compound  system  theory  remark  frozen-geometry -1 → -2 transition level above the valence-band top of monolayer WS₂ [eV]  energy gained by relaxing the defect in charge state -2 from the geometry of charge state -1 [eV]  ΔQ (-1/-2) [amu^½ Å]
interstitial O defect in the near-interface region of an amorphous HfO₂/monolayer WS₂ stack  0.1 Å into the monolayer WS2 from interface 1, bonded to 1 S at charge 0, bonded to 1 H + 1 Hf at charge -2  HSE06+D3(BJ)  one site in one model; a metastable level; the defect moves or rebonds away from this site; this method missed its lab check; includes rebonding  2.17  2.00  9.3